Calculations on the second transition state in the aqueous cleavage of the Si-Si bond of SiH2(OH)-Si(OH)3 (a cluster model of silicon) by HF2⁻ (3 further explicit waters, etchant at 1 mol/L, associative path; at this point: Si-F forms) with B3LYP-D4/C-PCM yield an interatomic distance r(Si-Si) for the bond to the departing group of 2.353 Å, a magnitude of the imaginary vibrational frequency of 153 cm^-1, a length of the forming Si–F bond of 2.249 Å and an angle θ between the incipient bond and the bond to the leaving group (LG) of 78 deg.